Crystal; Symmetry; System; Functional; Remark; Result
cobalt; P6_3/mmc, no. 194; shear plane (0001), shear direction [1-100], remaining stresses zero; GGA-PBEsol; -; "change in volume when sheared to 1.4% strain 0.0 %; change in volume when sheared to 3.5% strain 0.1 %; change in volume when sheared to 7% strain 0.3 %; change in volume when sheared to 8.8% strain 0.4 %; change in volume when sheared to 9.4% strain 0.5 %; change in volume when sheared to 10.5% strain 0.6 %"
niobium trialuminide; I4/mmm, no. 139; D022 structure, shear on the (010) plane in the [100] direction, remaining stresses relaxed to zero; r²SCAN; -; "change in volume when sheared to 1.4% strain 0.0 %; change in volume when sheared to 3.5% strain 0.1 %; change in volume when sheared to 7% strain 0.5 %; change in volume when sheared to 10.5% strain 1.2 %; change in volume when sheared to 14% strain 2.2 %; change in volume when sheared to 17.5% strain 3.3 %"
InP; F-43m; ordered alloy with C on 1 of 8 P sites, neutral In8P7C cell of symmetry F-43m, in shear on (111) along [11-2], other stresses relaxed; r²SCAN; -; "change in volume when sheared to 1.4% strain 0.0 %; change in volume when sheared to 3.5% strain 0.0 %; change in volume when sheared to 7% strain -0.2 %; change in volume when sheared to 10.5% strain -0.4 %; change in volume when sheared to 14% strain -0.6 %; change in volume when sheared to 17.5% strain -1.0 %"
CuI; F-43m; in tension along [100], other stresses relaxed; r²SCAN; past the first instability in r2SCAN; "volumetric strain at a tensile strain of 30% 9.2 %; volumetric strain at a tensile strain of 32.5% 10.4 %; volumetric strain at a tensile strain of 35% 11.8 %; volumetric strain at a tensile strain of 37.5% 13.2 %; volumetric strain at a tensile strain of 40% 14.6 %; volumetric strain at a tensile strain of 42.5% 16.2 %"
SiO2; P42/mnm; rutile-type structure, in tension along [110], other stresses relaxed; r²SCAN; past the first instability in r2SCAN; volumetric strain at a tensile strain of 20% 19.8 %
tantalum trialuminide; I4/mmm, no. 139; D0₂₂ type, tensile loading along [001] superimposed on 2 GPa hydrostatic tension held fixed, remaining stresses relaxed, stress and strain referred to the hydrostatically stretched state; r²SCAN; past the first instability in r2SCAN; volumetric strain at a tensile strain of 30% 25.4 %
zirconium nitride; Fm-3m, no. 225; (110) equi-biaxial tensile straining with free Poisson relaxation perpendicular to the plane; r²SCAN; -; "ΔV/V0 at 0.8% biaxial strain 1.0 %; ΔV/V0 at 2% biaxial strain 2.6 %; ΔV/V0 at 4% biaxial strain 5.4 %; ΔV/V0 at 6% biaxial strain 8.5 %; ΔV/V0 at 8% biaxial strain 11.6 %"
platinum dialuminide; Fm-3m, no. 225; CaF2 prototype, tensile axis ∥ [100], constant hydrostatic P = 8 GPa, other σij relaxed, σ = ε = 0 under pressure alone; r²SCAN; -; "volumetric strain at a tensile strain of 1% 0.2 %; volumetric strain at a tensile strain of 2.5% 0.5 %; volumetric strain at a tensile strain of 5% 0.9 %; volumetric strain at a tensile strain of 7.5% 1.3 %"
zirconium diboride; P6/mmm, no. 191; AlB2-type, uniaxial tension along [10-10], other stress components relaxed; r²SCAN; -; "volumetric strain at a tensile strain of 1% 0.7 %; volumetric strain at a tensile strain of 2.5% 1.7 %; volumetric strain at a tensile strain of 5% 3.5 %; volumetric strain at a tensile strain of 7.5% 4.9 %; volumetric strain at a tensile strain of 8.8% 5.5 %; volumetric strain at a tensile strain of 10% 6.1 %"
sodium chloride; Fm-3m, no. 225; stretched along [111], otherwise unconstrained; r²SCAN; -; "volumetric strain at a tensile strain of 1% 0.4 %; volumetric strain at a tensile strain of 2.5% 1.1 %; volumetric strain at a tensile strain of 5% 2.4 %; volumetric strain at a tensile strain of 7.5% 3.8 %; volumetric strain at a tensile strain of 10% 5.2 %; volumetric strain at a tensile strain of 12.5% 6.7 %"
tantalum nitride; P-62m, no. 189; ε-phase, [2-1-10] tension, all other stress components relaxed; r²SCAN; -; "volumetric strain at a tensile strain of 15% 8.4 %; volumetric strain at a tensile strain of 17.5% 10.0 %; volumetric strain at a tensile strain of 19% 11.0 %; volumetric strain at a tensile strain of 19.6% 11.4 %; volumetric strain at a tensile strain of 20% 11.7 %; volumetric strain at a tensile strain of 20.6% 12.1 %"
W; Pm-3n; A15 structure, in shear on (001) along [010], other stresses relaxed; r²SCAN; -; "change in volume when sheared to 21% strain 1.1 %; change in volume when sheared to 24.5% strain 1.5 %; change in volume when sheared to 28% strain 1.9 %; change in volume when sheared to 31.5% strain 2.3 %; change in volume when sheared to 35% strain 2.8 %; change in volume when sheared to 38.5% strain 3.3 %"
hafnium disulfide; P-3m1, no. 164; 1T, shear along [1-100] on (0001), with the other stress components fully relaxed; r2SCAN+rVV10; the indices depend on the axes' setting, which may be turned 180° about c from the usual one; "change in volume when sheared to 10.5% strain 1.4 %; change in volume when sheared to 14% strain 2.0 %"
Sb2Te3; R-3m; tetradymite structure, in tension along [2-1-10], other stresses relaxed; r2SCAN+rVV10; past the first instability in r2SCAN+rVV10; "volumetric strain at a tensile strain of 7.5% 1.8 %; volumetric strain at a tensile strain of 10% 2.1 %; volumetric strain at a tensile strain of 12.5% 1.5 %; volumetric strain at a tensile strain of 13.8% 0.8 %; volumetric strain at a tensile strain of 15% 0.2 %; volumetric strain at a tensile strain of 17.5% -0.5 %"
silicon carbide; F-43m, no. 216; compressed along the [110] axis, cell otherwise free to relax; r²SCAN; -; relative volume change at 12% compressive strain -9.4 %
MgAl2O4; Fd-3m; spinel structure, in tension along [110], other stresses relaxed; r²SCAN; -; volumetric strain at a tensile strain of 15% 2.9 %
ruthenium; Fm-3m, no. 225; compressed along the [110] axis, cell otherwise free to relax; r²SCAN; -; "relative volume change at 0.8% compressive strain -0.4 %; relative volume change at 2% compressive strain -1.0 %; relative volume change at 4% compressive strain -2.0 %; relative volume change at 6% compressive strain -3.0 %"
indium arsenide; F-43m, no. 216; pulled along [100] under a steady isostatic pressure of 8 GPa, otherwise free to deform, stress and strain zeroed after pressurization; r²SCAN; past the first instability in r2SCAN; "volumetric strain at a tensile strain of 20% 4.4 %; volumetric strain at a tensile strain of 22.5% 5.0 %; volumetric strain at a tensile strain of 25% 5.3 %; volumetric strain at a tensile strain of 27.5% 5.5 %; volumetric strain at a tensile strain of 30% 5.4 %; volumetric strain at a tensile strain of 31.2% 5.0 %"
CoSi; P213; B20 structure, in shear on (001) along [110], other stresses relaxed; r²SCAN; -; "change in volume when sheared to 1.4% strain 0.0 %; change in volume when sheared to 3.5% strain 0.1 %; change in volume when sheared to 7% strain 0.3 %; change in volume when sheared to 10.5% strain 0.6 %; change in volume when sheared to 14% strain 1.0 %; change in volume when sheared to 17.5% strain 1.5 %"